We ran DFT-PBEsol on La4CoCd [#216] (relaxed using the r2SCAN functional) and found that its mean Fermi velocity is 1.55 ×10⁵ m/s.

We ran rev-vdW-DF2 on an ordered monolayer of the silanetriol C12H28O3Si (O-H* + R-Si(OH)3 → O-Si(OH)2R* + H2O, R = dodecyl) on α-cristobalite SiO2(101) surface with 4.9 single silanol groups per nm² (molecular coverage 4.9 nm⁻², 2 per periodic cell) (remark: this kind of calculation missed its lab check; the silanes aren't cross-linked) and found that its monolayer thickness (from the uncoated surface's top atom to the molecules', not counting H) is 15.0 Å.

We ran HSE06 (relaxed in HSE06) on an O vacancy with two H inside, in amorphous InZnO (cation ratio In:Zn = 1:2) (mean of the values at the individual sites) (remark: a learned potential made the glass; not checked against measurements; the RPA puts such levels lower in energy) and found that its transition level below conduction band (+2/0) is -0.73 eV and its transition level below conduction band (+2/0, after any downhill hop at each charge) is -0.71 eV.

When a Zn atom (bonded to 4 O; 2.71 Å from the defect) at interstitial H (charge +1; as a hydroxyl; nearest metals In at 2.4 Å, In at 2.6 Å, In at 2.7 Å, Zn at 2.7 Å and In at 3.1 Å) in amorphous In-Ga-Zn oxide (In:Ga:Zn = 4:1:1) is calculated with LAK on r2SCAN geometries (remark: such values missed their lab check; a learned potential made the glass), the quadrupole coupling C_Q of ⁶⁷Zn is -15.3 MHz.

When an O atom (bonded to 4 In; 3.76 Å from the defect) at interstitial H (charge -1; as a hydroxyl; nearest metals In at 2.2 Å, In at 2.4 Å, In at 2.5 Å, In at 3.0 Å and In at 3.4 Å) in In2O3 (amorphous) is calculated with DFT-r2SCAN (remark: not checked against measurements; a learned potential made the glass; it may ionize in a larger cell; metals trap two of the electrons, and in HSE06 such forms are almost never as stable as charge +1; without the cell's charged background, about 0.2 eV higher per unit of positive charge; with the core hole its sign may differ), the initial-state O 1s binding-energy shift (relative to its element's mean in the defect-free film) is 0.24 eV and the initial-state O 1s binding-energy shift (relative to the same atom without the defect) is 0.19 eV.

We ran LAK on r2SCAN geometries on an O atom (bonded to 1 In, 2 Ga and 1 Zn; 3.90 Å from the defect) at interstitial H (charge +1; as a hydroxyl; nearest metals Zn at 2.5 Å, In at 2.6 Å, Zn at 2.6 Å, In at 2.8 Å and In at 3.0 Å) in low-density a-InGaZnO4 (ρ = 4.75 g/cm³) (remark: such values missed their lab check; a learned potential made the glass) and found that its quadrupole coupling C_Q of ¹⁷O is -3.21 MHz.

When an O atom (bonded to 3 In; 2.98 Å from the defect) at an O vacancy holding one H (charge -1; as H on metal; the missing O was bonded to 4 In; nearest metals In at 1.9 Å, In at 2.1 Å, In at 2.3 Å, In at 2.6 Å and Zn at 3.1 Å) in a-In-Zn-O (cation ratio In:Zn = 1:1) is calculated with LAK on r2SCAN geometries (remark: such values missed their lab check; a learned potential made the glass; it may ionize in a larger cell; metals trap two of the electrons, and in HSE06 such forms are almost never as stable as charge +1), the quadrupole coupling C_Q of ¹⁷O is -3.33 MHz.

When an isolated neutral Nb–Nb atom pair (lowest-lying state found, measured from the free-atom dissociation limit) is calculated with scalar-relativistic r2SCAN (remark: not checked against measurements), the interaction energy (0.7 Å apart) is 822.2 eV, the interaction energy (0.8 Å apart) is 503.0 eV, the interaction energy (0.9 Å apart) is 304.4 eV, the interaction energy (1 Å apart) is 182.6 eV, the interaction energy (1.1 Å apart) is 109.2 eV and the interaction energy (1.2 Å apart) is 64.62 eV.

We ran CCSD(T)//PBE0-D3(BJ) on the gas-phase reaction AlH3(PMe3) → AlH3 + PMe3 and found that its bond dissociation enthalpy at 298 K is 105.0 kJ/mol.

We ran PBEsol on rescaled r2SCAN geometries on a free-standing 1.75 nm thick (110) film of Au [Fm-3m] (12 atomic layers, 300 K, current along [1-10]) (remark: not checked against measurements) and found that its ballistic conductance per width (Fermi level shifted by -0.2 eV) is 20.2 G₀/nm, its ballistic conductance per width (Fermi level shifted by -0.1 eV) is 21.1 G₀/nm, its ballistic conductance per width (Fermi level shifted by +0.1 eV) is 21.4 G₀/nm and its ballistic conductance per width (Fermi level shifted by +0.2 eV) is 21.2 G₀/nm.

When Ru self-diffusion in bulk hcp Ru is calculated with DFT-r2SCAN (remark: this method missed its lab check), the formation energy of the Ru vacancy is 2.89 eV and the formation energy of the Ru self-interstitial is 8.69 eV.

We ran r2SCAN+rVV10 on In-doped orthorhombic Pbcn HfO2 with 12.5% of cation sites doped and charge-compensating O vacancies on 3.12% of O sites (cell and ions relaxed to zero stress, single Hf28In4O62 SQS cell) and found that its effective coordination number of In is 5.2, its mean bond length of In is 2.121 Å, its effective coordination number of Hf is 5.7, its mean bond length of Hf is 2.076 Å, its effective coordination number of O is 2.9 and its mean bond length of O is 2.082 Å.

We ran r2SCAN+rVV10 on one Mn atom on free-standing graphene with a four-atom hole (one C and its three neighbours) whose 6 rim atoms each carry one H (at the transition state for passing through) and found that its distance from the sheet's mid-plane is 0.16 Å, its Bader charge of Mn is 0.89 e, its Hirshfeld moment of Mn is 3.24 μB, its net spin moment is 3 μB, its shortest Mn-C distance is 2.04 Å and its deformation energy of the sheet is 0.98 eV.

When substitutional Al on the Zn site neighboring a vacancy on the Zn sublattice in wurtzite zinc monoxide [#186] (charge +1, spin 1, about Cs symmetry, nucleus: Zn with 4 O at 1.93 to 2.01 Å, 2.01 Å from the atom with the most spin, mean of 2 alike) is calculated with DFT-HSE06 (remark: the isotropic part lacks core polarization), the principal ⁶⁷Zn hyperfine value (smallest in size) is -6.78 MHz, the principal ⁶⁷Zn hyperfine value (middle in size) is -9.80 MHz and the principal ⁶⁷Zn hyperfine value (largest in size) is -10.2 MHz.

We ran HSE06-D3(BJ)//r2SCAN+rVV10 on the reaction RuO4 → RuO3* + O* on Cu2O(100) surface bearing 5.6 bridging OH groups per nm², representing the native oxide of copper (cell footprint 1.43 nm²) (remark: not checked against measurements; its electronic state is in doubt) and found that its reaction energy (from the separated reactants to the adsorbed products) is -0.58 eV.

We ran G0W0 from r2SCAN + r2SCAN relaxation energies on As on O's site in monoclinic HfO2 [P21/c] (on the 4e site with 3 Hf + 1 O neighbours at a mean 2.19 Å) (remark: a charge may not be stable; the host's gap may be too narrow; not converged with the cell's size; not checked against measurements) and found that its transition level above valence band (+3/+2) is 2.73 eV and its transition level above valence band (+2/+1) is 2.81 eV.

We ran r2SCAN ΔSCF on HSE06 geometries on an O atom (bonded to 1 Si at 1.57 Å and 1 La at 2.34 Å with an angle of 120°; 1.3 Å into the amorphous SiO2 from the interface) in a stack of amorphous La2O3 on amorphous SiO2 (remark: atoms' shifts narrowly missed their lab check; one small model of the interface; includes this model's interface dipole) and found that its core-level O 1s binding-energy shift (relative to the mean line inside the amorphous La2O3) is 0.86 eV.

We ran DFT-HSE06 on W on Y's site in YAl3N4 [Cm] (an ordered alloy) and found that its emission width at 300 K (electron capture at charge +3) is 0.63 eV.

When SiClOCH(CH2N(CH3)2)(CH3)/Si-terminated NiSi2(111) is calculated with rev-vdW-DF2, the shortest bond from adsorbate N to surface Si is 2.15 Å, the shortest bond from adsorbate O to surface Si is 1.89 Å, the shortest bond from adsorbate Si to surface Si is 2.38 Å, the shortest bond from adsorbate Si to surface Ni is 2.43 Å, the longest C-C bond length within the adsorbate is 1.53 Å and the longest C-N bond length within the adsorbate is 1.50 Å.

When gaseous TeF5 (name: tellurium pentafluoride) is calculated with ωB97M-V//ωB97X-D3(BJ), the F 2p share of the orbital emptied by vertical ionization is 52 %, the Te 5s share of the orbital emptied by vertical ionization is 26 %, the Te 5p share of the orbital emptied by vertical ionization is 17 % and the root-mean-square radius of the orbital emptied by vertical ionization is 1.7 Å.

When acac* + CH3CH2OH* → Hacac* + CH3CH2O* on Rh(111) (Hacac: acetylacetone (enol), acac: acetylacetonate) is calculated with RPBE//rev-vdW-DF2 (remark: not checked against measurements), the reaction energy (each species adsorbed separately) is 0.04 eV.

We ran DFT-r2SCAN on O-vacancy defect in an a-In-Zn-O film composition of In:Zn = 1:5 (atomic) (S6 (150-atom structural model)) (remark: a learned potential made the glass; not checked against measurements; the RPA puts such levels lower in energy; corrected for the glass's own relaxation) and found that its transition level below conduction band (+2/0, between each charge's most stable site) is -0.49 eV.

When CH3N(CH2)CH2* → CH3N(CH)CH2* + H* on Mo(110) is calculated with harmonic transition-state theory on optB88-vdW//rev-vdW-DF2 (remark: the same calculation in rev-vdW-DF2 missed its lab check on barriers), the log10 of the forward rate constant in s⁻¹ (200 °C) is 7.5, the log10 of the forward rate constant in s⁻¹ (300 °C) is 8.5, the log10 of the forward rate constant in s⁻¹ (400 °C) is 9.2 and the log10 of the backward rate constant in s⁻¹ (300 °C, per site at unit coverages) is 4.3.

When a single Ru adatom on the Cu_0.75Mo_0.25 top layer of Cu(100) is calculated with transition-state theory on RPBE with PBEsol's prefactor (remark: not checked against measurements; the program warned about an electronic state; the added element's arrangement is assumed), the rate per path of hopping in the easiest direction (25 °C) is 2.3e-07 s⁻¹, the rate per path of hopping in the easiest direction (100 °C) is 0.0019 s⁻¹, the rate per path of hopping in the easiest direction (250 °C) is 58 s⁻¹ and the rate per path of hopping in the easiest direction (400 °C) is 18000 s⁻¹.